orthorhombic ordered Bi2Te1.5S1.5 (space group Pmn2_1), +0.75% shear deformation between [010] and [100] by rVV10 -> frequency of the lowest Γ-point optical mode (negative values denote imaginary frequencies) 11.21 cm^-1
tetragonal Rb2NbSeCl5 (space group I4mm), at 6 GPa by r2SCAN -> a-axis lattice constant 6.710 Å, unit-cell parameter c 9.554 Å, D_calc 4.015 g/cm^3, mean nearest-neighbour distance 2.601 Å, shortest Cl–neighbor distance in the first coordination shell 2.387 Å, maximum first-shell Cl–neighbour separation r_max 2.555 Å